At the HSE06 level, Si$_{3}$GeSn$_{2}$ [P3m1] shows a Debye temperature (elastic) of 371.2 K.
According to LDA, Sc$_{3}$AlSi$_{2}$ (scandium aluminum silicide) [Immm] has a Debye temperature (elastic) of 564.6 K.
According to PBEsol+D3, RbHgF [P4/nmm] (remark: doubtful: it relaxed to a cell whose proportions differ from the given one's by over 8%) has a Debye temperature (elastic) of 181.3 K.
According to PBE0-1/3, BaB2ZrS3O3 [P1] has a Debye temperature (elastic) of 354.9 K.
According to PBEsol, K$_{2}$SrPb$_{2}$Se$_{4}$ (potassium strontium lead selenide) [C2/m] has a Debye temperature (elastic) of 134.8 K.
According to r2SCAN, Sn$_{6}$S$_{3}$Te$_{2}$Se [Cm] has a Debye temperature (elastic) of 168.5 K.
At the PBEsol+D3 level, Ba$_{2}$Sr$_{2}$Bi$_{2}$O (barium strontium bismuth oxide) [I4/mmm] shows a Debye temperature (elastic) of 190.8 K.
At the PBEsol level, In$_{6}$SbPTe$_{4}$ [C2/m] shows a Debye temperature (elastic) of 214.8 K.
According to PBEsol, intermetallic TaW$_{3}$Mo$_{4}$ [Pmm2] has a Debye temperature (elastic) of 369.9 K.
According to PBEsol, SrScAgTe3 [Cmcm] has a Debye temperature (elastic) of 198.0 K.
At the PET-OMat-S (machine-learned potential) level, Ca2CoNi2 [C2/m] (remark: not the ground state) shows a Debye temperature (elastic) of 329.1 K.
According to PBEsol, intermetallic NbPt [P4/mmm] has a Debye temperature (elastic) of 385.4 K.
At the r2SCAN level, intermetallic InCu$_{2}$Bi [Pmmn] shows a Debye temperature (elastic) of 218.4 K.
At the PET-OMAD-S (machine-learned potential) level, InAl4As3P2 [Imm2] shows a Debye temperature (elastic) of 358.7 K.
According to PBEsol, Mg$_{3}$Cd$_{4}$S$_{5}$Se$_{2}$ [R3m] has a Debye temperature (elastic) of 233.9 K.
At the PBEsol level, CsScO$_{2}$ (cesium scandium oxide) [P4/nmm] shows a Debye temperature (elastic) of 289.5 K.
At the PBEsol level, BaSO$_{4}$ [Cmcm] shows a Debye temperature (elastic) of 275.9 K.
According to PBEsol, Ti$_{2}$NbSb (titanium niobium antimonide) [P4/mmm] has a Debye temperature (elastic) of 402.2 K.
At the PET-MAD-S 1.6 (machine-learned potential) level, Rb$_{2}$As$_{2}$Cl$_{3}$F$_{5}$ [P1] shows a Debye temperature (elastic) of 118.9 K.
According to PBEsol, intermetallic TaIr$_{2}$Cu [I4/mmm] has a Debye temperature (elastic) of 347.1 K.
At the PBEsol level, rhombohedral Sr2LaRuO6 [No. 148] (remark: not the ground state) shows a Debye temperature (elastic) of 364.8 K.
According to PBEsol, Sr$_{2}$HgO$_{2}$Br$_{2}$ [C2/m] has a Debye temperature (elastic) of 190.1 K.
At the PBEsol level, Rb2AgBi [Cmcm] shows a Debye temperature (elastic) of 112.6 K.
At the HSE06 level, intermetallic CoNi$_{3}$Al$_{8}$ [Pm$\bar{3}$m] shows a Debye temperature (elastic) of 464.2 K.
According to SevenNet-0 (machine-learned potential), In$_{3}$BAl$_{2}$Sb$_{6}$ [Pmm2] has a Debye temperature (elastic) of 163.3 K.
According to HSEsol, Li$_{2}$LaInO$_{4}$ (lithium lanthanum indium oxide) [I$\bar{4}$2m] has a Debye temperature (elastic) of 374.7 K.
At the PBEsol level, TlCuHfSe$_{3}$ (thallium copper hafnium selenide) [Cmcm] shows a Debye temperature (elastic) of 204.8 K.
At the PBEsol level, LiLuSTe [P3m1] shows a Debye temperature (elastic) of 181.9 K.
At the HSE06 level, SrAuP (strontium gold phosphide) [P$\bar{6}$m2] shows a Debye temperature (elastic) of 261.7 K.
At the PBEsol level, ZnIn2S2Se2 [C2] shows a Debye temperature (elastic) of 223.9 K.
At the PBEsol level, CsRbLi$_{2}$Hg$_{2}$S$_{4}$ [Cmm2] shows a Debye temperature (elastic) of 159.5 K.
At the PBEsol level, Li2InAlTe4 [I-4] shows a Debye temperature (elastic) of 169.1 K.